DFT results

| crystal | space group | case | theory | remark | highest optical phonon frequency at Γ [cm^-1] |
|---|---|---|---|---|---|
| ScCdNi4 | F-43m | under uniaxial strain of +1% in the [001] direction | MACE-MPA-0 (machine-learned potential) | without LO-TO splitting | 276 |
| Sb2S2Se | R3m | - | rev-vdW-DF2 | without LO-TO splitting | 257 |
| IrAsTe | Pca21 | - | r²SCAN | without LO-TO splitting | 257 |
| HfMnAuRh | F-43m | constrained to the HfMnRuRh lattice | PBEsol | without LO-TO splitting | 214 |